First-principles data

1. gas-phase electron-impact dissociative ionization SnCl2Br2 + e⁻ → Br⁺ + SnCl2Br + 2e⁻: B2GP-PLYP-D3(BJ)//ωB97X-D3(BJ) (remark: not checked against measurements) thermochemical threshold energy at 0 K 14.65 eV
2. fluorine substituting for oxygen in amorphous indium gallium zinc oxide (In:Ga:Zn = 1:2:1), O site originally coordinated by three Zn (1.93, 1.94, 2.01 Å) and one Ga (2.02 Å), E_F at the CBM, referenced to ½F2 and ½O2: HISS (remark: a learned potential made the glass; not checked against measurements; one site in one model) formation energy (charge +1) -0.86 eV, formation energy (charge -1) 0.28 eV
3. the aqueous cleavage of the Si-O bond of Si(CH3)(OH)2-OSiH3 (a cluster model of a low-k organosilicate) by water (helped by NH3), 3 further explicit waters, etchant at 1 mol/L, associative path: ωB97M-V/SMD//B3LYP-D4 (remark: this method missed its lab check) Gibbs energy barrier at 25 °C (largest rise from the reactants or any minimum reached first) 69.8 kJ/mol, log10 of the Eyring rate per bond in s⁻¹ (25 °C, 1 mol/L of etchant) 0.6, log10 of the second-order Eyring rate constant per bond in L mol⁻¹ s⁻¹ (25 °C, dilute limit) 0.6
4. near-interfacial V_O in a stack of nitrided SiO2 on the polar basal planes of 4H-SiC, nitrided SiO2/4H-SiC(0001) interface 1 (Si face), 3.0 Å into the a-SiO2, site coordinated by 2 Si: DFT (r2SCAN) (remark: one site in one model; a lower state of another sort isn't counted; the same calculation in HSE06 missed its lab check) effective correlation energy U (charge +1) -0.60 eV
5. gas-phase dissociative ionization e⁻ + ZnEtF → ZnEt + F⁺ + 2 e⁻: B2GP-PLYP-D3(BJ)//ωB97X-D3(BJ) (remark: not checked against measurements) thermochemical threshold energy at 0 K 22.82 eV
6. amorphous InGaZnO4, O atom (bonded to 2 Ga and 1 Zn; 3.09 Å from the defect) at an O vacancy (charge +2; the missing O was bonded to 2 Ga and 1 Zn; nearest metals Zn at 1.6 Å, Ga at 2.3 Å, Ga at 2.3 Å, Ga at 2.6 Å and Ga at 3.2 Å): HSE06 on r2SCAN geometries (remark: such values missed their lab check; a learned potential made the glass; the sign means little, as η is near 1) quadrupole coupling C_Q of ¹⁷O -4.21 MHz
7. amorphous In-Ga-Zn oxide (In:Ga:Zn = 5:1:3), O atom (neighbours Zn at 1.99 Å (which has 4 O), In at 2.13 Å (6 O), In at 2.21 Å (5 O), In at 2.31 Å (6 O)), defect-free, quenched sample 2, 1 eV broadening, energy scale calibrated to ZnO's measured peak: LAK with a full core hole on r2SCAN geometries (remark: such values missed their lab check; a learned potential made the glass) onset of the O K-edge absorption (where the cross-section reaches 0.25 Mb) 531.37 eV, centroid of the O K-edge absorption (over 528 to 548 eV) 538.32 eV, peak energy of the O K-edge absorption (1st of 2 peaks) 533.7 eV, peak energy of the O K-edge absorption (2nd of 2 peaks) 537.3 eV
8. gaseous Ta(OMe)3, name: trimethoxotantalum: ωB97X-D3(BJ) zero-point energy 3.402 eV
9. amorphous WO3 slab model of tungsten native oxide with 4.1 OH/nm² relative to an amorphous HfO2 slab with 6.7 OH/nm², initial uptake of tetrakis(dimethylamido)hafnium after the inhibitor butanethiol (100 Pa; a layer with a one-molecule gap in each cell wherever it stays), P_prec = 10 Pa: transition-state theory on rev-vdW-DF2//r2SCAN+rVV10 (no better than guessing on published processes) (remark: this method missed its lab check on sticking probabilities; first steps on ideal surfaces, not a film's selectivity; one patch of a glass that a learned potential made; the limits are for a further step that takes 1 s or no time; this approach missed its lab check on selectivity; uptake on HfO2 is rough; uptake on oxidised W is rough) lower limit of log10 of the uptake rate on oxidised W over that on HfO2 (150 °C) 0.0, lower limit of log10 of the uptake rate on oxidised W over that on HfO2 (250 °C) 0.0, upper limit of log10 of the uptake rate on oxidised W over that on HfO2 (150 °C) 1.0, upper limit of log10 of the uptake rate on oxidised W over that on HfO2 (250 °C) 2.7
10. yttrium aluminum garnet (YAG), zinc substitutional on aluminum, 24d Wyckoff site with 4 oxygen neighbors, average site–O distance 1.77 Å: DFT (r2SCAN) (remark: this charge state isn't settled) Bader charge of the Zn atom (defect charge +2) 1.27 e, Bader charge of the Zn atom (defect charge -1) 1.28 e
11. clean Ru(0001), reaction Ru(tmm)(CO)3 → Ru(tmm)(CO)2* + CO* (Ru(tmm)(CO)3 = tricarbonyl(trimethylenemethane)ruthenium) at a full inhibitor layer of trichloro(propyl)silane (bound by Si(nPr)Cl3 → SiC3H7Cl* + 2 Cl*; 1.3 per nm²), slab cell with a surface area of 1.57 nm²: optB88-vdW//r2SCAN+rVV10 (remark: not checked against measurements; a higher saddle may lie on the way; the inhibitors move aside, over an unknown barrier) transition-state energy (relative to the separated reactants) -2.68 eV, shift of the transition-state energy by the inhibitor (inhibited less uninhibited surface, each at its best site) 0.47 eV
12. SiO2 on (001) silicon, Si dangling bond (backed by three Si, a model of the Pb1 centre) near the interface, 0.6 Å into the Si from interface 2, total charge 0, reaction: Si-H + HF → Si-F + H2: HISS (remark: one path at one site in one model; the products have a lower arrangement; not checked against measurements) reverse barrier 2.14 eV, reaction energy (final less initial state) -0.38 eV